DFT results

PBE+D3 gives AlInSb2 [R3m] a cell volume per atom of 32.8 Å³ per atom.